Computed values

The 24 In atoms in amorphous phase of In-Ga-Zn-O with 2:3:1 cation stoichiometry (defect-free, melt-quenched sample 4) was studied in LAK on r2SCAN geometries (remark: such values missed their lab check, which had only other elements; a learned potential made the glass), where its overall mean magnitude of the ¹¹⁵In NMR quadrupolar coupling C_Q equals 217 MHz, its ⟨abs(C_Q)⟩ of ¹¹⁵In over the 17 sites with 5 In–O bonds each equals 220 MHz and its ⟨abs(C_Q)⟩ of ¹¹⁵In over the 6 sites with 6 In–O bonds each equals 193 MHz.